Crystal	Space group	System	measured	Method	Remark	Result
trigonal As1 B3 P1 Sb1	P3m1, no. 156	ε_biax = -0.75% in the (0001) plane	-	DFT (r2SCAN)	-	lattice constant a 3.416 Å; lattice constant c 8.474 Å; density 5.043 g/cm³; mean distance to the nearest neighbour 2.041 Å; shortest distance from P to its first shell of neighbours 1.924 Å; longest distance from P to its first shell of neighbours 2.067 Å
trigonal vanadium hafnium tantalum carbide (VHfTaC₃)	P-3m1, no. 164	-	-	DFT (r2SCAN)	-	lattice constant a 3.142 Å; lattice constant c 15.19 Å; density 11.42 g/cm³; mean distance to the nearest neighbour 2.189 Å
tetragonal titanium vanadium antimonide (TiV₅Sb₂)	P-4m2, no. 115	-	-	DFT (r2SCAN)	-	lattice constant a 4.959 Å; lattice constant c 4.946 Å; density 7.454 g/cm³; mean distance to the nearest neighbour 2.545 Å
trigonal C2 Si1 Ti1	P3m1, no. 156	-	-	DFT (r2SCAN)	-	lattice constant a 3.237 Å; lattice constant c 5.143 Å; density 3.557 g/cm³; mean distance to the nearest neighbour 1.916 Å; shortest distance from C to its first shell of neighbours 1.876 Å; longest distance from C to its first shell of neighbours 2.115 Å
Mg2Si2PSbAs2	C2	-3% biaxial strain in the (001) plane	-	DFT (r2SCAN)	-	lattice constant a 11.82 Å; lattice constant b 5.797 Å; lattice constant c 6.134 Å; density 3.623 g/cm³; mean distance to the nearest neighbour 2.369 Å; shortest distance from P to its first shell of neighbours 2.236 Å
monoclinic scandium vanadium oxide (ScVO₄)	P2/c, no. 13	at a pressure of 3 GPa	ScVO4 (I41/amd) at ambient pressure: density = 3600 kg/m³	DFT (r2SCAN)	-	lattice constant a 4.734 Å; lattice constant b 5.182 Å; lattice constant c 4.936 Å; density 4.421 g/cm³; mean distance to the nearest neighbour 1.820 Å
rock-salt HfC	Fm-3m, no. 225	-	a = 4.64 Å, density = 12.67 g/cm³ (fcc)	DFT (r2SCAN)	-	lattice constant a 4.634 Å; density 12.71 g/cm³; mean distance to the nearest neighbour 2.317 Å
monoclinic Ta-Au compound TaAu₅	C2/m, no. 12	at a pressure of 3 GPa	-	DFT (r2SCAN)	-	lattice constant a 12.27 Å; lattice constant b 2.864 Å; lattice constant c 6.107 Å; density 18.65 g/cm³; mean distance to the nearest neighbour 2.832 Å; shortest distance from Au to its first shell of neighbours 2.815 Å
tetragonal Cs1 F1 I1	I4/mmm, no. 139	-	-	hybrid DFT (HSE06)	-	lattice constant a 4.461 Å; lattice constant c 21.32 Å; density 4.366 g/cm³; mean distance to the nearest neighbour 2.717 Å
rhombohedral zinc chromium fluoride (ZnCrF₆)	R-3, no. 148	under uniaxial strain of +1.2% in the [0001] direction	-	hybrid DFT (HSE06)	-	lattice constant a 5.143 Å; lattice constant c 13.48 Å; density 3.733 g/cm³; mean distance to the nearest neighbour 1.845 Å; shortest distance from F to its first shell of neighbours 1.817 Å; longest distance from F to its first shell of neighbours 2.035 Å
CsRbLi2Se2	P4mm	-	-	DFT (r2SCAN)	-	lattice constant a 4.642 Å; lattice constant c 7.809 Å; density 3.850 g/cm³; mean distance to the nearest neighbour 2.953 Å
Mg3CdCu2	P4/mmm	-	-	DFT (r2SCAN)	doubtful: the k-mesh, or the interpolation on it, may be too coarse	lattice constant a 3.203 Å; lattice constant c 9.951 Å
NbMoSeTe3	P3m1	-	-	r²SCAN+rVV10	-	lattice constant a 3.562 Å; lattice constant c 13.86 Å; density 7.095 g/cm³; mean distance to the nearest neighbour 2.697 Å
h-BN	P63/mmc	+1.2% biaxial strain in the (0001) plane	unstrained BN (hexagonal, P63/mmc): density = 2.27 g/cm³ (ceramic, sintered); unstrained BN (hexagonal, graphite type, P63/mmc): a = 2.51, c = 6.69 Å (298 K)	r²SCAN+rVV10	-	lattice constant a 2.532 Å; lattice constant c 6.459 Å; density 2.298 g/cm³; mean distance to the nearest neighbour 1.462 Å; shortest distance from N to its first shell of neighbours 1.462 Å; longest distance from N to its first shell of neighbours 1.462 Å
cubic Ir1 P1 Te1	P2₁3, no. 198	-	-	hybrid DFT (HSE06)	-	lattice constant a 6.027 Å; density 10.64 g/cm³; mean distance to the nearest neighbour 2.437 Å; mean distance from Te to its 4 nearest neighbours 2.589 Å
B2 CoGa	Pm-3m	-	a = 2.86 Å (B2)	DFT (r2SCAN)	-	lattice constant a 2.844 Å; density 9.287 g/cm³; mean distance to the nearest neighbour 2.463 Å; mean distance from Ga to its 8 nearest neighbours 2.463 Å